Compound	Symmetry	expt.	Theory	Formation energy [eV per atom]
Al2 Sc2 Te5	P6_3/mmc	-	r2SCAN+D4	-0.90
Co8 Cr1 Mn7 S16	P-4	-	r2SCAN meta-GGA	-0.77
CaGdTl2	P4/mmm	-	r2SCAN meta-GGA	-0.49
CsBaSr2Ge4	Pmmn	-	r2SCAN meta-GGA	-0.59
SrBiTiO3F3	Pc	-	r2SCAN+rVV10	-3.18
Bi2 C2 K2 Na2 O13 Si2	C2	-	r2SCAN+rVV10	-2.11
trigonal Te	P3121	Te (amorphous): formation enthalpy = 2.7 kcal/mol (298 K, amorphous precipitate)	r2SCAN+rVV10	0.00
C8 Cs1 Nb16 P4 Se8	P-6m2	-	r2SCAN meta-GGA	-0.95